DFT results

Ca2MnRe3O16 (Cm, monoclinic) by r2SCAN+rVV10 -> excess enthalpy over a mechanical mixture of P-3m1 CaMn2O8 and P-3m1 CaRe2O8 1.211 meV atom⁻¹